{"formula": "Ag₃Co₃Sb₂", "sg": "P4mm", "case": "neutral silver vacancy (next to 6 Ag, 2 Co and 4 Sb), 32 atoms/cell", "xc": "r2SCAN+rVV10", "density of states within about 0.4 eV of the Fermi level [states/eV per atom]": 0.548, "spin polarisation near the Fermi level [%]": -49.73, "net spin moment of the cell [μB]": 19.6, "largest spin moment on one atom [μB]": 2.087}
{"formula": "CN₃Ti₄", "sg": "R3̄m", "case": "neutral titanium vacancy (next to 3 C and 3 N), 32 atoms/cell", "xc": "optB88-vdW", "density of states within about 0.4 eV of the Fermi level [states/eV per atom]": 0.319}
{"formula": "Al₅Ni", "sg": "C2/m", "case": "aluminum-site germanium (site 1 of 3), 20% Ge doping, in-plane biaxial strain of +4.5%, (001) orientation (pseudocubic {111})", "xc": "rev-vdW-DF2", "density of states within about 0.4 eV of the Fermi level [states/eV per atom]": 0.425}
{"formula": "Nb2AsP", "sg": "Imm2", "xc": "r2SCAN+SOC", "remark": "doubtful: the average over energy may be far from the value at the Fermi level itself, and can even change the other way", "density of states within about 0.4 eV of the Fermi level [states/eV per atom]": 0.252}
{"formula": "MoS₄Ti", "sg": "P6̄m2", "case": "neutral sulfur vacancy (next to 3 Ti), 24 atoms/cell", "xc": "PBE+D3(BJ)", "remark": "doubtful", "density of states within about 0.4 eV of the Fermi level [states/eV per atom]": 0.264}
{"formula": "A15 GaNb₃", "sg": "Pm3̄n", "case": "neutral gallium vacancy, 32 atoms/cell", "xc": "GGA-PBE", "density of states within about 0.4 eV of the Fermi level [states/eV per atom]": 1.174}
{"formula": "NNbTa", "sg": "P31m", "case": "neutral tantalum vacancy, 27 atoms/cell", "xc": "GGA-PBEsol", "density of states within about 0.4 eV of the Fermi level [states/eV per atom]": 0.389}
{"formula": "PbSiSn₂", "sg": "P2₁/m", "xc": "LDA", "density of states within about 0.4 eV of the Fermi level [states/eV per atom]": 0.137}
{"formula": "CHfN₂Ti₂", "sg": "Imm2", "case": "neutral titanium vacancy (site 2 of 2), 30 atoms/cell", "xc": "GGA-PBEsol", "density of states within about 0.4 eV of the Fermi level [states/eV per atom]": 0.269}
{"formula": "FeS₂Zr₆", "sg": "P6̄2m", "xc": "GGA-PBEsol", "density of states within about 0.4 eV of the Fermi level [states/eV per atom]": 0.810}
{"formula": "O₈Ti₃W", "sg": "Cmmm", "case": "titanium-site hafnium (site 1 of 2), 1 in every 6 substituted", "xc": "GGA-PBEsol", "density of states within about 0.4 eV of the Fermi level [states/eV per atom]": 0.440}
{"formula": "FeIn₂MnO₆", "sg": "P6̄m2", "case": "oxygen-site chlorine (next to 1 Fe and 3 In), with 16.7% chlorine", "xc": "GGA-PBE", "remark": "not the ground state; doubtful", "density of states within about 0.4 eV of the Fermi level [states/eV per atom]": 0.404, "spin polarisation near the Fermi level [%]": -14.89}
{"formula": "CsOs2O6", "sg": "I41/amd", "xc": "r²SCAN", "remark": "doubtful: the average over energy may be far from the value at the Fermi level itself, and can even change the other way", "density of states within about 0.4 eV of the Fermi level [states/eV per atom]": 0.583}
{"formula": "Al₃CuNi₂", "sg": "P4mm", "xc": "GGA-PBEsol", "density of states within about 0.4 eV of the Fermi level [states/eV per atom]": 0.322}
{"formula": "HfNi₂Si₂", "sg": "I4/mmm", "case": "silicon-site antimony, 1 in every 10 substituted", "xc": "GGA-PBE", "density of states within about 0.4 eV of the Fermi level [states/eV per atom]": 0.494}
{"formula": "AlNTi₂", "sg": "P6₃/mmc", "case": "aluminum-site gallium, with 12.5% gallium", "xc": "GGA-PBEsol", "density of states within about 0.4 eV of the Fermi level [states/eV per atom]": 0.441}
{"formula": "N₂TiZr", "sg": "R3̄m", "xc": "GGA-PBE", "density of states within about 0.4 eV of the Fermi level [states/eV per atom]": 0.379}
{"formula": "CaPb₃", "sg": "Pm3̄m", "xc": "GGA-PBEsol", "remark": "doubtful", "density of states within about 0.4 eV of the Fermi level [states/eV per atom]": 0.480, "Drude plasma energy (mean over directions) [eV]": 4.496, "resistivity times mean free path, ρλ (mean over directions) [10⁻¹⁶ Ω m²]": 22.55}
{"formula": "W2C", "sg": "P-31m", "case": "neutral C interstitial, 27-atom cell", "xc": "GGA-PBE", "density of states within about 0.4 eV of the Fermi level [states/eV per atom]": 0.565}
{"formula": "PtSeTe", "sg": "P3m1", "case": "tellurium-site bismuth, 1 in every 9 substituted", "xc": "GGA-PBEsol", "density of states within about 0.4 eV of the Fermi level [states/eV per atom]": 0.311}
{"formula": "orthorhombic CMo₂", "xc": "GGA-PBE", "density of states within about 0.4 eV of the Fermi level [states/eV per atom]": 0.581}
{"formula": "TiNb2Mo2N5", "sg": "P3m1", "case": "neutral Nb vacancy (site 1 of 2), 40-atom cell", "xc": "GGA-PBE", "density of states within about 0.4 eV of the Fermi level [states/eV per atom]": 0.395}
{"formula": "As₂Cu₄Sr", "sg": "R3̄m", "xc": "rev-vdW-DF2", "density of states within about 0.4 eV of the Fermi level [states/eV per atom]": 0.235}
{"formula": "HfSe₄Ta", "sg": "P3̄m1", "xc": "rev-vdW-DF2", "density of states within about 0.4 eV of the Fermi level [states/eV per atom]": 0.351}